DFT results

formula  symmetry  functional  result
monoclinic MgGeB2O6  #15  r²SCAN  germanium 4s occupation number per atom 0.6; Ge 4s-band center vs. VBM (occupied states) -8.25 eV; germanium 4p occupation number per atom 1.0; Ge 4p-band center vs. VBM (occupied states) -5.24 eV; boron 2p occupation number per atom 1.0; B 2p-band center vs. VBM (occupied states) -5.80 eV
AmBr2  Pnma  r2SCAN+rVV10  americium 6d occupation number per atom 1.3; americium 5f occupation number per atom 7.0; Am 5f-band center vs. VBM (occupied states) -0.26 eV; bromine 4p occupation number per atom 5.3; Br 4p-band center vs. VBM (occupied states) -4.74 eV
monoclinic Tl3UGe2Se6  #12  r2SCAN+rVV10  thallium 6s occupation number per atom 1.9; Tl 6s-band center vs. VBM (occupied states) -4.47 eV; thallium 6p occupation number per atom 1.0; uranium 6d occupation number per atom 2.7; uranium 5f occupation number per atom 2.8; U 5f-band center vs. VBM (occupied states) -0.77 eV
MgPd2Zn2  C2/m  r²SCAN  palladium 4d occupation number per atom 9.6; centroid of the occupied Pd 4d PDOS (E_F = 0) -3.18 eV; zinc 3d occupation number per atom 10; centroid of the occupied Zn 3d PDOS (E_F = 0) -7.42 eV
tetragonal Na2ZnGe2Se6  #140  r2SCAN+rVV10  zinc 3d occupation number per atom 10; Zn 3d-band center vs. VBM (occupied states) -6.08 eV; germanium 4s occupation number per atom 1.3; Ge 4s-band center vs. VBM (occupied states) -9.22 eV; germanium 4p occupation number per atom 2.3; selenium 4p occupation number per atom 4.7
rhombohedral La8As4PSe3  #166  r2SCAN+rVV10  lanthanum 5d occupation number per atom 2.0; lanthanum 4f occupation number per atom 0.2; centroid of the occupied La 4f PDOS (E_F = 0) -2.29 eV; arsenic 4s occupation number per atom 1.5; centroid of the occupied As 4s PDOS (E_F = 0) -10.48 eV; arsenic 4p occupation number per atom 3.8
orthorhombic CsNb4Cl11  #51  r²SCAN  cesium 5p occupation number per atom 6.0; Cs 5p-band center vs. VBM (occupied states) -8.75 eV; niobium 4d occupation number per atom 3.8; Nb 4d-band center vs. VBM (occupied states) -3.01 eV; chlorine 3p occupation number per atom 5.3; Cl 3p-band center vs. VBM (occupied states) -4.76 eV
monoclinic C15H12N2O  #4  r2SCAN+rVV10  carbon 2p occupation number per atom 2.8; C 2p-band center vs. VBM (occupied states) -4.95 eV; hydrogen 1s occupation number per atom 0.7; H 1s-band center vs. VBM (occupied states) -5.90 eV; oxygen 2p occupation number per atom 4.6; O 2p-band center vs. VBM (occupied states) -3.79 eV
monoclinic La6P3TeS2  #12  r2SCAN+rVV10  lanthanum 5d occupation number per atom 2.0; lanthanum 4f occupation number per atom 0.2; centroid of the occupied La 4f PDOS (E_F = 0) -2.40 eV; phosphorus 3p occupation number per atom 3.8; centroid of the occupied P 3p PDOS (E_F = 0) -2.59 eV; tellurium 5s occupation number per atom 1.5
Y6ScIn5  Immm  r²SCAN  yttrium 4d occupation number per atom 2.1; centroid of the occupied Y 4d PDOS (E_F = 0) -1.70 eV; scandium 3d occupation number per atom 1.8; centroid of the occupied Sc 3d PDOS (E_F = 0) -0.74 eV; indium 5s occupation number per atom 1.2; centroid of the occupied In 5s PDOS (E_F = 0) -5.78 eV
orthorhombic GaRhO3  #36  r2SCAN+rVV10  oxygen 2p occupation number per atom 4.9; O 2p-band center vs. VBM (occupied states) -4.63 eV
triclinic La5Y11O24  #1  r²SCAN  oxygen 2p occupation number per atom 4.9; O 2p-band center vs. VBM (occupied states) -1.38 eV